First-principles data

r²SCAN+rVV10 gives the band of the Si-H stretch of SiH bonded to Ge and two Si (one mode per cell) at the reacting site before the step Cl* + H* → HCl(g) (at two bonded surface atoms (Si-Cl and Ge-H)) on Si(110) slab with H atoms on the remaining surface sites (1.3 nm² cell) (remark: not checked against measurements; this method's intensities are noisy on Si and Ge, and weak ones by twofold or more) an infrared intensity (per cell, field normal to the surface) of 6.8 km/mol.
r²SCAN+rVV10 gives the band of the antisymmetric Si-O stretch of O bonded to two Si (one mode per cell) at the reacting site after the step O-H* + SiMe2(NMe2)2 → O-SiMe2(NMe2)* + HNMe2 on α-cristobalite SiO2(101) with 4.9 single silanols per nm² (1.6 nm² cell) (remark: not checked against measurements; the product may have lower forms) an infrared intensity (per cell, field normal to the surface) of 270 km/mol.